Calculated properties

Compound  Symmetry  Method  Result
CsTc(SO4)2  P-3  HSE06  calculated band gap 2.36 eV
KAcCuO3  C2/m  r²SCAN shifted to the HSE06 gap  calculated onset–gap separation (E_onset − E_gap) 0.14 eV; E_onset (direct absorption, α = 10/μm) 3.30 eV; direct optical absorption coefficient α at λ = 589 nm 0.00 per μm; ideal solar cell efficiency for a 0.5 μm thick absorber with direct absorption only 2.1 %
NiPdPtZn  I-4m2  r2SCAN  mean ε2 over 800–2500 nm (interband only, no Drude term) 33
Ni2InGeO6  P1  r²SCAN+U  Ni 3d PDOS per atom integrated over occupied states 8.1; centre of gravity of the occupied Ni 3d states with respect to the top of the valence band -3.11 eV; In 5s PDOS per atom integrated over occupied states 0.5; centre of gravity of the occupied In 5s states with respect to the top of the valence band -5.64 eV; In 5p PDOS per atom integrated over occupied states 0.7; centre of gravity of the occupied In 5p states with respect to the top of the valence band -4.33 eV
Fe3Ni6Ga  P21/m  r2SCAN  Drude plasma energy ħΩ_p 4.71 eV; rms electron group velocity at EF 4.06 ×10⁵ m/s; ρ0 × λ 12.8 ×10⁻¹⁶ Ω m²; lowest plasma frequency ωp 4.46 eV; ωp,max 4.90 eV; resistivity–mean free path product along the best axis 9.44 ×10⁻¹⁶ Ω m²
HgZnSe2  Cm  r²SCAN + SOC  r2SCAN-calculated gap including spin-orbit effects 0.33 eV
Na2Er2B2TeO10  P21/c  r2SCAN  Te 5p PDOS per atom integrated over occupied states 1.3; centre of gravity of the occupied Te 5p states with respect to the top of the valence band -5.46 eV; O 2p PDOS per atom integrated over occupied states 5.0; centre of gravity of the occupied O 2p states with respect to the top of the valence band -2.30 eV
Nb2V3Ni  R-3m  r2SCAN  bulk modulus B 202 GPa
PdAu2Zn3  P4/mmm  r2SCAN  formation energy from the elements -0.34 eV per atom
TiV4Al  Cmmm  r2SCAN  bulk modulus B 127 GPa
As2O2Cl6  P21/c  r²SCAN+rVV10  main component Vzz of the EFG tensor at As -5.91 ×10²¹ V/m²; EFG asymmetry parameter η at the As site 0.15; As NQCC (absolute value) 44.5 MHz; As NQR frequency ν_NQR (highest line) 22.3 MHz; main component Vzz of the EFG tensor at O 13.3 ×10²¹ V/m²; EFG asymmetry parameter η at the O site 0.57
SrPtCuIn5  Imm2  r2SCAN  optical absorption per unit volume of a small spherical particle in water between 400 and 700 nm 14 μm²/μm³; optical absorption per unit volume of a small spherical particle in water between 700 and 1350 nm 3.4 μm²/μm³